Computed values

With optB88-vdW, we obtain for Rb₂Li₂ZrS₄ (space group C222) (C222 order with 50% unlike pairs) (remark: doubtful: it includes the strain energy of another functional's geometry) an energy relative to the C222 order with 100% unlike pairs of -7.169 meV/atom.

With PET-OMAD-S (machine-learned potential), we obtain for Cs₂Cu₂ZrTe₄ (space group P2) (C222 order with 50% unlike pairs) an energy relative to the C222 order with 100% unlike pairs of 60.41 meV/atom.

With HSE06 hybrid DFT, we obtain for Cs₂Cu₂HfSe₄ (space group P2) (C222 order with 50% unlike pairs) an energy relative to the C222 order with 100% unlike pairs of 47.15 meV/atom.

Calculations on K₂Au₂ZrTe₄ (space group C2) with DFT (PBEsol) yield an energy relative to the C222 order with 100% unlike pairs of 115.0 meV/atom.